Computed values

A sheet of ScSbSeTe2 in R3m (2 layers) was studied in PBE+D3(BJ) (remark: doubtful), where its ionisation energy equals 3.35 eV.
The (010) face of huanzalaite (magnesium tungsten oxide) (11.5 Å thin film) was studied in HSE, where its ionisation energy equals 8.13 eV.
Within GGA-PBEsol, the (11-20) face of CdSnTe2 in R-3m (4.4 Å thin film) is found to have an ionisation energy of 4.93 eV.
Within r²SCAN, the (001) face of trirutile cobalt(II) tantalate (4.5 Å thin film) is found to have an ionisation energy of 8.06 eV.
Within HSE06@PBE, the (110) face of zincblende indium(III) phosphide (12.5 Å thin film) is found to have an ionisation energy of 5.58 eV. Measurements on it find an ionisation energy of 5.69 eV (zincblende, (110) face, 300 K, photoemission).
The (100) surface of Na2BiSbO4 in C2 (14.7 Å film) was studied in PBE+D3, where its ionisation energy equals 5.49 eV.
Within GGA-PBEsol, the (11-20) face of ferroelectric LN in R3c (5.2 Å thin film) is found to have an ionisation energy of 6.79 eV.
Within RPBE, the v_S (q = 0) defect (next to 4 Bi and 2 Sb) in a sheet of Bi3SbS3Te3 (20 atoms/cell) (remark: doubtful) is found to have an ionisation energy of 4.93 eV.
The (11-20) face of Al2ScYN4 in R-3m (6.2 Å thin film) was studied in GGA-PBEsol, where its ionisation energy equals 3.57 eV.
Within GGA-PBEsol, the (11-20) surface of Al2SbP in R3m (8.2 Å film) is found to have an ionisation energy of 5.18 eV.
Within GGA-PBEsol, the (110) face of PbCl2-type ytterbium(II) hydride (5.9 Å thin film) (remark: 4f levels left out) is found to have an ionisation energy of 4.44 eV.
The (11-20) surface of SrZrO2 in R3m (5.5 Å film) was studied in LDA, where its ionisation energy equals 2.16 eV.
Within r2SCAN+D3(BJ), the (11-20) surface of MgGeN2 in R3m (9.6 Å film) is found to have an ionisation energy of 5.05 eV.
Within HSE06@PBE, the (11-20) face of ordered Ga0.5Al0.5As0.5Sb0.5 in P3m1 (8.4 Å thin film) is found to have an ionisation energy of 5.30 eV.
The (11-20) face of ZnBeO2 in P3m1 (8.9 Å thin film) was studied in HSE06@PBE, where its ionisation energy equals 7.43 eV.
The (0001) face of alpha-quartz silicon dioxide in P3221 (7.3 Å thin film) was studied in HSE06@PBE, where its ionisation energy equals 9.88 eV. As measured, SiO2 (amorphous) has an ionisation energy of 9.4 eV.
A sheet of MoSeTe was studied in HSE06@PBE (remark: doubtful), where its ionisation energy equals 5.60 eV.
The (010) face of GaAl2P2As in Imm2 (5.9 Å thin film) was studied in GGA-PBE, where its ionisation energy equals 5.29 eV.
Within GGA-PBE, the (0001) face of corundum-type rhodium sesquioxide (9.3 Å thin film) is found to have an ionisation energy of 4.98 eV.
The (11-20) surface of K2HCl in R-3m (8.6 Å film) was studied in vdW-DF2, where its ionisation energy equals 4.12 eV.
The (11-20) face of GePb3C3Sn in P3m1 (9.9 Å thin film) was studied in GGA-PBEsol, where its ionisation energy equals 4.64 eV.
The (100) face of Al5N3As2 in I-4m2 (7.1 Å thin film) was studied in vdW-DF, where its ionisation energy equals 3.86 eV.
Within GGA-PBEsol, the (010) surface of Hg2ZnTe3 in Imm2 (20.0 Å film) is found to have an ionisation energy of 4.93 eV.
Within r2SCAN+D3(BJ), the (010) face of lanthanum orthoantimonate in Pbcn (12.9 Å thin film) is found to have an ionisation energy of 5.46 eV.